Simulation summary

tetragonal RbNa2BN2 (space group No. 139) by QSGW with the vertex => band gap by QSGW with the vertex 4.83 eV, least direct gap by QSGW with the vertex 5.32 eV
trigonal Y2CF2 (space group No. 164) by QSGW with the vertex => band gap by QSGW with the vertex 2.37 eV, least direct gap by QSGW with the vertex 2.44 eV